Calculated properties

PET-MAD-S 1.6 (machine-learned potential) gives Ta2ZrC2Si [I4mm] (remark: without LO-TO splitting) a highest Γ-point phonon frequency of 664 cm⁻¹. DFT (r2SCAN) gives CoTe$_5$ [P2/m, no. 10] (remark: doubtful; without LO-TO splitting) a highest Γ-point phonon frequency of 209 cm⁻¹.